When the (100) facet of ordered CdS0.5Se0.5 (Pmn21) (slab thickness = 8.4 Å) is calculated with LAK, the EA is 4.11 eV.
We ran HSE06 on the (100) facet of GeSc2Se2Te2 (Imm2) (slab thickness = 8.3 Å) and found that its EA is 3.68 eV.